PET-OMat-S (machine-learned potential) run on ordered Mg0.25Cd0.75Te in #8, +2.4% biaxial strain in the (010) plane finished: average volume per atom = 37 Å³ per atom